Calculated properties

DFT (PBE) gives the (110) facet of B2 RuSi (6.2 Å thin film) a workfunction of 4.9 eV.